Calculated properties

- wurtzite GaN (P63mc, no. 186), As–Li defect pair (AsN–LiGa), charge +1, spin 1/2, about C1 symmetry, nucleus: N with 1 Li at 1.89 Å and 3 Ga at 1.90 to 1.93 Å, 2.75 Å from the atom with the most spin: r²SCAN on HSE06 geometries (remark: a lower, rearranged state exists; in a test radical the isotropic part was over 25% off the all-electron value) ¹⁴N isotropic hyperfine coupling constant 27.7 MHz, nitrogen-14 anisotropic hyperfine parameter (A∥ − a)/2 8.21 MHz
- reactant complex of the gas-phase reaction Mo(MeCp)(CO)2(NO) + Si(NH2)4 → Mo(NHSi(NH2)3)(CO)2(NO) + MeCpH, singlet; second reactant: a molecular model of an amino group; surface modeled: silicon nitride; MeCpH: 1-methylcyclopentadiene: PW6B95-D3(BJ)//ωB97X-D3(BJ) (remark: not checked against measurements) enthalpy minus the summed enthalpies of the isolated reactants, all at 298 K -22.0 kJ mol⁻¹
- 3C-SiC (F-43m), Re on Si's site, charge +1, 2 unpaired electrons: DFT (PBEsol) direction-independent on-site spring constant k of rhenium 27.6 eV/Å²
- CH3OH adsorbed on the Ru(10-15) surface with 1.8 preadsorbed EtCp ligands per nm², supercell area of 1.69 nm²: RPBE//rev-vdW-DF2 (remark: the same calculation in rev-vdW-DF2 missed its lab check on clean surfaces) E_ads (negative if bound) 0.04 eV